* P3221 SiO2(10-10) on 4H SiC(11-20): r²SCAN+rVV10 with HSE06 band edges valence offset (film less substrate) -2.97 eV, conduction offset (film less substrate) 1.75 eV
* Fm-3m Pt(100) on F-43m BN(110): r²SCAN+rVV10 shortest distance across 2.08 Å, interface dipole 0.353 eV
* cubic BaF2(110) on tetragonal CuGaSe2(101), coincidence cell 2: r²SCAN+rVV10 work of separation 0.503 J/m², shortest distance across 1.85 Å, interface dipole -2.05 eV
* CoReV2 (space group Fm-3m, cubic), partner: MgO(001): r²SCAN+rVV10 work of adhesion to MgO(001) by r2SCAN+rVV10 2.50 J/m², wetting ratio with MgO(001) by r2SCAN+rVV10 0.35
* cubic KCl(100)/SiC(110) (F-43m) interface, coincidence cell 2: r²SCAN+rVV10 with HSE06 band edges valence offset (film less substrate) -2.87 eV, conduction offset (film less substrate) 1.50 eV
* orthorhombic ZrGe2(010) on cubic CaO(100): r²SCAN+rVV10 shortest distance across 2.06 Å
* cubic CaF2(111) on trigonal Pr2O3(0001): r²SCAN+rVV10 work of separation 1.55 J/m², shortest distance across 2.41 Å, interface dipole 0.399 eV
* hexagonal PbI2(0001) [4H polytype] contacted by cubic V(110): r²SCAN+rVV10 with HSE06 band edges (remark: this method failed a lab check: a barrier's change between two metals on one substrate) electron barrier 0.441 eV, hole barrier 1.76 eV
* Y3Ga8 (space group Immm): DFT-r2SCAN density 6.26 g/cm³, energy above competing phases 22 meV/atom, cohesive energy 3.81 eV/atom, states at Fermi level 0.26 per eV per atom
* V on amorphous ZrO2: DFT-r2SCAN (remark: a learned potential made the glass) work function of the parted electrode 3.95 eV, unrelaxed work of separation 3.98 J/m²
* Pbcn Mo2C(101) on P42/mnm MgF2(100): r²SCAN+rVV10 (remark: this method failed a lab check: work of separation) work of separation 0.810 J/m²
* hexagonal NbSe2(0001) on hexagonal SrPd5(0001): r²SCAN+rVV10 work of separation 1.92 J/m², shortest distance across 2.48 Å, contact potential 1.90 eV
* Zn(0001) on TaN-ended Ta2N(−12−11) (ε-Fe2N structure): r²SCAN+rVV10 work of separation 2.56 J/m², spacing 2.16 Å
* Pm-3m FeCo(110) on Pnma CaZrO3(001): r²SCAN+rVV10 with HSE06 band edges (remark: this method failed a lab check: a barrier's change between two metals on one substrate) electron barrier 1.37 eV, hole barrier 4.26 eV
* rhombohedral GaF3(0001)/cubic CdTe(111)A interface, coincidence cell 2: r²SCAN+rVV10 with HSE06 band edges valence offset (film less substrate) -5.86 eV, conduction offset (film less substrate) 0.607 eV
* Mo(110) coating on TaN-terminated Ta2N(−12−11): r²SCAN+rVV10 work of separation 4.60 J/m², work of adhesion (at most twice the metal's surface energy) 4.60 J/m², contact angle 68.7 degrees, spacing 2.28 Å
* Fm-3m YH2(111) on Fm-3m SrO(100): r²SCAN+rVV10 with HSE06 band edges (remark: this method failed a lab check: a barrier's change between two metals on one substrate) electron barrier 1.29 eV, hole barrier 3.49 eV
* cubic Au(100) on tetragonal ScPO4(110): r²SCAN+rVV10 shortest distance across 2.63 Å, interface dipole 0.480 eV
* cubic BaSnO3(110) on orthorhombic Sr2Nb2O7(010): r²SCAN+rVV10 work of separation 1.13 J/m², shortest distance across 2.40 Å, interface dipole 0.0836 eV
* PbTiO3/CaSnO3 on NdScO3(001): a dielectric-dependent hybrid + SOC hole barrier from the first layer into the second 1.87 eV, computed first layer's gap 2.33 eV, computed second layer's gap 4.69 eV
* Fm-3m Pt(100) on Fm-3m LiI(100): r²SCAN+rVV10 (remark: this method failed a lab check: work of separation) work of separation 1.12 J/m²
* cubic KCl(100) on trigonal SnS2(0001): r²SCAN+rVV10 work of separation 0.211 J/m², shortest distance across 3.49 Å, interface dipole -0.0651 eV
* cubic NaBr(100) on orthorhombic Ba3P4(110): r²SCAN+rVV10 work of separation 0.359 J/m², shortest distance across 2.83 Å, interface dipole 0.349 eV
* cubic AgBr(100)/cubic TiNiSn(100) interface: r²SCAN+rVV10 with HSE06 band edges valence offset (film less substrate) -1.49 eV, conduction offset (film less substrate) -0.139 eV
* cubic Pt(111) on hexagonal Ti3Al(0001): r²SCAN+rVV10 work of separation 6.51 J/m², shortest distance across 2.61 Å, contact potential 1.38 eV
* Fm-3m NaF(100) on R-3m Ba3V2O8(01-12): r²SCAN+rVV10 with HSE06 band edges valence offset (film less substrate) -1.70 eV, conduction offset (film less substrate) 1.79 eV
* cubic BaSnO3(110)/orthorhombic SiB3(110) interface: r²SCAN+rVV10 with HSE06 band edges valence offset (film less substrate) -2.82 eV, conduction offset (film less substrate) -2.42 eV
* tetragonal CuGaSe2(110) on tetragonal CuInS2(110): r²SCAN+rVV10 work of separation 1.24 J/m², shortest distance across 2.25 Å, interface dipole 0.00473 eV
* Re(0001) coating on Y2SiO5(001): r²SCAN+rVV10 spacing 1.51 Å
* Mo(110) coating on LaAlO3(11−20): r²SCAN+rVV10 spacing 1.81 Å
* Cd3Sr5Sb3F7 (space group P4/nmm, tetragonal): r²SCAN+rVV10 bulk modulus 56 GPa
* InAuNb6 (space group P4/mmm, tetragonal): DFT-r2SCAN formation energy -0.06 eV/atom